{"formula": "MoCaO₄", "sg": "Cmcm", "xc": "r2SCAN", "bulk modulus [GPa]": 44, "measured": "MoCaO4 (I41/a): bulk modulus 83 GPa"}
{"formula": "Ni₂Ta₂Ti₃B₁₁", "sg": "Imm2", "xc": "r2SCAN", "bulk modulus [GPa]": 263}